We ran BEEF-vdW on the Co-Cu compound Co₅Cu₂ in No. 71 (remark: doubtful: it includes the strain energy of another functional's geometry) and found that its formation enthalpy is 0.1 eV/atom.